DFT results

Q: What does PBE+U give for the (100) face of rutile VO<sub>2</sub> (t<sub>film</sub> = 6.9 Å) (remark: doubtful: the cells may be in different spin or electronic states, so their differences needn't come from the stated change)?
A: The near-Fermi-level density of states (DOS, window half-width ≈ 0.2 eV) is 0.259 states/eV per atom.

Task: estimate the rev-vdW-DF2 result for a freestanding sheet of Hf<sub>2</sub>S<sub>2</sub>SeTe (Pm, #6) (1 ML).
Answer: near-Fermi-level density of states (DOS, window half-width ≈ 0.2 eV) 0.151 states/eV per atom

Task: estimate the r²SCAN result for the (111) face of body-centered cubic Mo (t<sub>film</sub> = 9.9 Å).
Answer: near-Fermi-level density of states (DOS, window half-width ≈ 0.2 eV) 0.692 states/eV per atom

Q: What does GGA-PBEsol give for the (11-20) surface of SiSn (P63/mmc) (3.8 Å film)?
A: The near-Fermi-level density of states (DOS, window half-width ≈ 0.2 eV) is 0.626 states/eV per atom.

Task: estimate the GGA-PBE result for the (11-20) face of TiS (P-6m2, #187) (t<sub>film</sub> = 9.8 Å).
Answer: near-Fermi-level density of states (DOS, window half-width ≈ 0.2 eV) 0.819 states/eV per atom

Task: estimate the GGA-PBE result for Ga (Cmce, #64).
Answer: near-Fermi-level density of states (DOS, window half-width ≈ 0.2 eV) 0.205 states/eV per atom

Q: What does GGA-PBE give for a (0001)-cut slab of SnFe<sub>3</sub> (around 8 angstroms thick, outermost tin swapped out for silicon)?
A: The near-Fermi-level density of states (DOS, window half-width ≈ 0.2 eV) is 0.777 states/eV per atom, the degree of spin polarisation around E<sub>F</sub> is -24.45 % and the maximum spin magnetic moment on a single atom is 2.679 μB.

Task: estimate the GGA-PBEsol result for the (110) face of body-centered cubic K (t<sub>film</sub> = 18.7 Å).
Answer: near-Fermi-level density of states (DOS, window half-width ≈ 0.2 eV) 0.879 states/eV per atom

Q: What does GGA-PBE give for a (100)-cut slab of Co<sub>3</sub>PtPd<sub>2</sub>O<sub>6</sub> (approximately 13 Å thick, indexed in the ordered unit cell, with S on the outermost O sites)?
A: The near-Fermi-level density of states (DOS, window half-width ≈ 0.2 eV) is 0.360 states/eV per atom.

Q: What does GGA-PBEsol give for a (100)-cut slab of AlIn<sub>6</sub> (around 12 angstroms thick, outermost indium swapped out for cadmium) (remark: doubtful)?
A: The near-Fermi-level density of states (DOS, window half-width ≈ 0.2 eV) is 0.416 states/eV per atom.

Q: What does GGA-PBE give for the (11-20) surface of RhCo (P-6m2) (8.0 Å film)?
A: The near-Fermi-level density of states (DOS, window half-width ≈ 0.2 eV) is 1.347 states/eV per atom, the degree of spin polarisation around E<sub>F</sub> is -35.17 % and the maximum spin magnetic moment on a single atom is 2.138 μB.

Task: estimate the r²SCAN result for Ni<sub>2</sub>SrGe<sub>2</sub> (I4/mmm, #139).
Answer: near-Fermi-level density of states (DOS, window half-width ≈ 0.2 eV) 0.590 states/eV per atom

Q: What does r²SCAN give for the (101) face of Th<sub>3</sub>Si<sub>2</sub> (P4/mbm, #127) (t<sub>film</sub> = 5.4 Å)?
A: The near-Fermi-level density of states (DOS, window half-width ≈ 0.2 eV) is 1.095 states/eV per atom.

Task: estimate the GGA-PBEsol result for the (110) face of VTiSi<sub>4</sub> (F222, #22) (t<sub>film</sub> = 4.1 Å).
Answer: near-Fermi-level density of states (DOS, window half-width ≈ 0.2 eV) 0.681 states/eV per atom

Task: estimate the GGA-PBEsol result for Ti<sub>3</sub>SeS<sub>2</sub> (Cm, #8) (remark: doubtful).
Answer: near-Fermi-level density of states (DOS, window half-width ≈ 0.2 eV) 0.190 states/eV per atom

Q: What does GGA-PBEsol give for the (110) face of Al<sub>2</sub>Hf<sub>6</sub>CN (C2/m, #12) (t<sub>film</sub> = 6.3 Å)?
A: The near-Fermi-level density of states (DOS, window half-width ≈ 0.2 eV) is 0.919 states/eV per atom.

Experiment gives FeCo (ordered CsCl type, Pm-3m) an ordered moment of 3.05 μB (for Fe, approximate).
Q: What does r²SCAN give for FeCo (P-6m2, #187)?
A: The near-Fermi-level density of states (DOS, window half-width ≈ 0.2 eV) is 1.149 states/eV per atom, the average Fermi velocity is 2.815 10⁵ m/s, the degree of spin polarisation around E<sub>F</sub> is -77.89 % and the maximum spin magnetic moment on a single atom is 2.798 μB.

Task: estimate the GGA-PBE result for the (100) face of NbTiSi<sub>2</sub> (Immm, #71) (t<sub>film</sub> = 3.6 Å).
Answer: near-Fermi-level density of states (DOS, window half-width ≈ 0.2 eV) 1.154 states/eV per atom

Q: What does GGA-PBEsol give for the (010) face of NiFeB<sub>2</sub> (Pmn2<sub>1</sub>, #31) (t<sub>film</sub> = 15.3 Å) (remark: doubtful)?
A: The near-Fermi-level density of states (DOS, window half-width ≈ 0.2 eV) is 0.541 states/eV per atom.

Task: estimate the rev-vdW-DF2 result for the (001) face of NbTa<sub>2</sub>Si<sub>6</sub> (C222, #21) (t<sub>film</sub> = 6.6 Å).
Answer: near-Fermi-level density of states (DOS, window half-width ≈ 0.2 eV) 0.849 states/eV per atom

Task: estimate the GGA-PBE result for the (11-20) face of NbZr<sub>2</sub>HfN<sub>4</sub> (P-6m2, #187) (t<sub>film</sub> = 6.2 Å).
Answer: near-Fermi-level density of states (DOS, window half-width ≈ 0.2 eV) 0.537 states/eV per atom

Task: estimate the GGA-PBEsol result for the (100) surface of Zr4AgCu (C2/m) (17.1 Å film).
Answer: near-Fermi-level density of states (DOS, window half-width ≈ 0.2 eV) 1.067 states/eV per atom

Task: estimate the GGA-PBEsol result for the (001) face of Mg (Fm-3m, #225) (t<sub>film</sub> = 11.3 Å).
Answer: near-Fermi-level density of states (DOS, window half-width ≈ 0.2 eV) 0.514 states/eV per atom

Task: estimate the PBE+SOC result for a sheet of WReSe4 (Cm) (1 layer).
Answer: near-Fermi-level density of states (DOS, window half-width ≈ 0.2 eV) 0.389 states/eV per atom

Q: What does rev-vdW-DF2 give for the (001) surface of TaW2 (Fmmm) (6.8 Å film)?
A: The near-Fermi-level density of states (DOS, window half-width ≈ 0.2 eV) is 0.941 states/eV per atom.

When VPt3 (phase not stated) is measured, the ordered moment is 1 μB (for V, 1.7 K, atomically ordered).
Q: What does GGA-PBEsol give for D022 VPt3 (I4/mmm)?
A: The near-Fermi-level density of states (DOS, window half-width ≈ 0.2 eV) is 0.925 states/eV per atom, the average Fermi velocity is 3.089 10⁵ m/s, the degree of spin polarisation around E<sub>F</sub> is 27.73 % and the maximum spin magnetic moment on a single atom is 0.512 μB.

Task: estimate the vdW-DF-C09 result for Ti<sub>2</sub>GeSi<sub>3</sub> (C2, #5).
Answer: near-Fermi-level density of states (DOS, window half-width ≈ 0.2 eV) 0.372 states/eV per atom

Q: What does GGA-PBEsol give for the (100) face of NiPtV (Imm2, #44) (t<sub>film</sub> = 6.6 Å)?
A: The near-Fermi-level density of states (DOS, window half-width ≈ 0.2 eV) is 1.181 states/eV per atom.

Q: What does PBE+D3(BJ) give for a freestanding sheet of W<sub>4</sub>As<sub>3</sub>Te<sub>2</sub>I<sub>3</sub> (Pm, #6) (layer count 2)?
A: The near-Fermi-level density of states (DOS, window half-width ≈ 0.2 eV) is 0.459 states/eV per atom.

Q: What does vdW-DF-C09 give for the (11-20) surface of PtTe (R-3m) (4.0 Å film)?
A: The near-Fermi-level density of states (DOS, window half-width ≈ 0.2 eV) is 0.701 states/eV per atom.

Q: What does r2SCAN+D3(BJ) give for the (10-11) face of In (R-3m, #166) (t<sub>film</sub> = 11.5 Å) (remark: doubtful)?
A: The near-Fermi-level density of states (DOS, window half-width ≈ 0.2 eV) is 0.585 states/eV per atom.

Task: estimate the GGA-PBEsol result for the (110) face of B2 YAg (t<sub>film</sub> = 10.1 Å).
Answer: near-Fermi-level density of states (DOS, window half-width ≈ 0.2 eV) 0.845 states/eV per atom